Simulation summary

Interstitial Ga at the 90° Shockley partial in Si (Fd-3m) (Burgers vector 1/6⟨112⟩, line along ⟨110⟩, glide plane (111), core structure: glide set, with the double-period reconstruction, one defect per 15.4 Å of line) was studied in r2SCAN meta-GGA, where its shortest bond length of Ga at the dislocation core in the +1 charge state equals 2.64 angstrom, its Löwdin atomic charge of Ga at the dislocation core (defect charge state +1) equals 0.02 e, its distance of the lowest-energy site from the dislocation core centre, charge state +1 equals 1.8 angstrom and its excess Voronoi volume of its most stable site in the clean dislocation core, for charge state +1 equals 3.4 %. Within r2SCAN+rVV10, sodium and indium co-doped zinc blende ZnO, 8.33 at.% Na and 8.33 at.% In on the cation sublattice (stress-free, Zn40Na4In4O48 SQS supercell, one configuration) is found to have a cell volume normalized per cation site of 24.45 Å3. Within r2SCAN meta-GGA, an In atom (bonded to 5 O; 3.98 Å from the defect) at an O vacancy with one H 3.7 Å away (charge -1; as H on metal; the missing O was bonded to 1 In and 2 Ga; the metals nearest to the vacant site are In at 1.5 Å, In at 2.0 Å, In at 2.4 Å, In at 3.3 Å and Ga at 3.3 Å) in amorphous In-Ga-O with In:Ga = 1:1 (remark: not checked against measurements; a learned potential made the glass; it may ionize in a larger cell; metals trap two of the electrons, and in HSE06 such forms are almost never as stable as charge +1; without the cell's charged background, about 0.2 eV higher per unit of positive charge; with the core hole its sign may differ) is found to have an In 1s binding energy shift without final-state effects, relative to the In average in the defect-free film of -0.18 eV and an initial-state chemical shift of the In 1s XPS binding energy from the same atom's defect-free value of 0.12 eV. The band of the umbrella of CH3 bonded to N (one mode per cell) at the reacting site after the step N-Hf(NH2)(NEtMe)2* + NH3 → N-Hf(NH2)2(NEtMe)* + HNEtMe (earlier: Hf(NEtMe)4 binds at N-H and loses NEtMe as HNEtMe, then NH3 replaces the grafted group's NEtMe with NH2, releasing HNEtMe) on β-Si3N4(0001) with 6.0 NH2 and 6.0 NH per nm² (1.5 nm² cell) was studied in r2SCAN+rVV10 (remark: not checked against measurements; the product may have lower forms), where its absolute IR intensity A per cell (E-field perpendicular to the surface) equals 0.1 km/mol. A complex of substitutional La on the Zr site and substitutional Sc on the Zr site in baddeleyite (ZrO2) (charge -1, spin 1/2, about C1 symmetry, nucleus: Sc with 7 O at 2.03 to 2.66 Å, part of the defect, 2.04 Å from the atom with the most spin) was studied in PBEsol on HSE06 geometries (remark: transition-metal guests' couplings missed their lab check; this charge is never the stable one), where its isotropic ⁴⁵Sc hyperfine coupling constant A_iso equals -7.05 MHz and its ⁴⁵Sc dipolar hyperfine coupling constant T (A_∥ = a_iso + 2T) equals 0.96 MHz. Within r2SCAN+rVV10 with HSE06 band edges, substitutional Gd on the Sb site in antimonselite (Sb2Se3) (4c site, 6-fold coordinated by selenium, average site–Se distance 2.95 Å) (remark: a charge may not be stable; the carriers may be the host's own) is found to have a lowest stable charge state q of -2 e. Vanadium in an interstitial position in TiB2 (P6/mmm) was studied in PBEsol on r2SCAN geometries (remark: not checked against measurements; may not be converged with the cell's size), where its solution energy of V relative to bulk V equals 9.78 eV. HfSi2 (Cmcm) (C49 structure, axes c < a < b, in tension along [001], other stresses relaxed) was studied in r2SCAN meta-GGA (remark: past the first instability in r2SCAN), where its deformation energy ΔE at 12.5% strain in tension equals 146.0 meV atom⁻¹, its deformation energy ΔE at 15% strain in tension equals 196.5 meV atom⁻¹, its deformation energy ΔE at 17.5% strain in tension equals 252.7 meV atom⁻¹, its deformation energy ΔE at 20% strain in tension equals 313.1 meV atom⁻¹, its deformation energy ΔE at 22.5% strain in tension equals 376.0 meV atom⁻¹ and its deformation energy ΔE at 25% strain in tension equals 440.1 meV atom⁻¹. the breaking of the In-O bond in a cluster model of In2O3, InCl2(H2O)-OIn(OH)2(H2O), on reaction with HCl in the aqueous phase (microsolvated by 3 additional H2O, c(preassociated etchant) = 1 mol/L, entering ligand first adds to the metal center) was studied in r2SCAN-D4/SMD//B3LYP-D4 (remark: this method missed its lab check; the change with temperature is unreliable; the metal has fewer neighbors than in many solids, so may react far more easily than its film; the metal may hold too few waters; ωB97M-V's barriers on metals are below measured ones; forms with a further bridge, which can be much lower, were left out), where its log₁₀(k_TST/s⁻¹) per bond (80 °C, [preassociated etchant] = 1 M) equals 7.3. Within transition-state theory with Eckart tunneling on ωB97M-V//ωB97X-D3(BJ) (ωB97X-V for some structures), the gas-phase ligand exchange RuOF4 + Al(C2H5)3 → RuO(C2H5)F3 + Al(C2H5)2F (remark: not checked against measurements; overstated, as the saddle lies below the reactants) is found to have a log₁₀[k_∞(100 °C)/(cm³ molec⁻¹ s⁻¹)] of -11.2, a log₁₀[k_∞(200 °C)/(cm³ molec⁻¹ s⁻¹)] of -12.0, a log₁₀[k_∞(300 °C)/(cm³ molec⁻¹ s⁻¹)] of -12.5 and a log₁₀[k_∞(400 °C)/(cm³ molec⁻¹ s⁻¹)] of -12.9. O_i point defect near the interface of a-Al2O3 on a-InGaZn4O7 (6.4 Å deep in the amorphous InGaZn4O7 measured from interface #2, number of In bonds 3 for charge 0 e and 3 for charge -2 e) was studied in HSE06 hybrid DFT (remark: one site in one model; a metastable level; the glass itself may hold the carrier; includes a wider rearrangement of the stack; not converged with the cell's size; its depth differs with its charge; this method missed its lab check), where its E_t − E_v (-1/-2), a-InGaZn4O7 equals 1.52 eV, its E_CBM(a-InGaZn4O7) − ε(-1/-2) equals 0.95 eV, its E_t − E_v (-1/-2), a-Al2O3 equals 1.69 eV and its E_CBM(a-Al2O3) − ε(-1/-2) equals 3.75 eV. An O atom (bonded to 3 Zr at 2.14 to 2.18 Å; 2.4 Å from the defect's centre; 3.9 Å into the amorphous ZrO2 from the electrode's outer plane) at an O vacancy (1.9 Å into the amorphous ZrO2 from the electrode's outer plane) in a stack of TiN(001)–amorphous ZrO2–TiN(001) junction with O added at an areal density of 5.2 nm⁻² was studied in LAK ΔSCF on r2SCAN geometries (remark: atoms' shifts narrowly missed their lab check; one small model of the interface; a lower structure may be missing; the oxide's binding energies are probably too high), where its O 1s CEBE (zero at E_F, scale calibrated to one measured line) equals 530.00 eV. a single W adatom on the Cu_0.75Mn_0.25 top layer of Cu(111) was studied in RPBE (remark: the same calculation in r2SCAN+rVV10 missed its lab check on metal adatoms; functionals disagree on its spin; the added element's arrangement is assumed), where its adatom binding energy relative to the free atom (negative = bound) equals -3.791 eV. Within DD-PBE0 on HSE06 geometries, Y on Al's site next to Zr on Al's site in wurtzite AlN (P63mc) (charge -1, spin 1, about Cs symmetry, nucleus: Y with 5 N at 2.18 to 2.87 Å, part of the defect, 2.89 Å from the atom with the most spin) (remark: sensitive to the k-mesh) is found to have an atomic spin population (Voronoi partitioning) of 0.336 electrons. the aqueous oxidation of the Ge-Si bond of Ge(OH)-Si at a corner of a ten-atom cage cut from silicon and capped with H, as on a (111) face, with Si elsewhere (a cluster model of SiGe) by HO2⁻ (stepwise oxidation mechanism, 3 additional explicit waters, etchant concentration 1 mol/L) was studied in LC-ωPBE-D3(BJ)/SMD//B3LYP-D4 (remark: this method missed its lab check; the change with temperature is unreliable; ωB97M-V's barriers for Ge and SiGe are far above those from measured etch rates), where its per-bond log10 TST rate (rate in s⁻¹) for 1 M etchant at T = 80 °C equals 2.1. The reaction AsH3(g) → AsH2* + H* (dissociative adsorption; AsH2 goes to the Ga atom and H to the As atom) at two top atoms that face each other across a trough (bare Ga and bare As) on adsorbate-free GaAs(110) (1.35 nm² supercell) was studied in transition-state theory on r2SCAN+rVV10 (remark: this method missed its lab check on barriers), where its lg(r/s⁻¹) per free surface site, gas → TS, 1 Torr, 400 °C equals 3.8, its lg(r/s⁻¹) per free surface site, gas → TS, 1 Torr, 550 °C equals 3.6, its lg(r/s⁻¹) per free surface site, gas → TS, 1 Torr, 700 °C equals 3.5, its lg(k/s⁻¹), adsorbed state → TS, at 400 °C equals 9.6, its lg(k/s⁻¹), adsorbed state → TS, at 550 °C equals 10.1 and its lg(k/s⁻¹), adsorbed state → TS, at 700 °C equals 10.4.